Formula	Symmetry	System	Functional	DOS near E_F (about ±0.4 eV) [states/eV per atom]
Mg5Y3	Cmmm	neutral Mg vacancy (site 1 of 3), 32-atom cell	PBEsol	0.911
tetragonal Sc-Ta compound Sc8Ta	I4/mmm, #139	neutral scandium vacancy (next to 11 Sc and 1 Ta), 27-atom cell	r2SCAN+SOC	1.407
monoclinic Ga-Sn-Bi compound GaSnBi	Cm, #8	-	HSE06	0.431
orthorhombic Y-Au-Ga-Al compound Y2Au3Ga4Al	C222, #21	substitutional zirconium impurity at the yttrium site, 1 in 6	MS1	0.344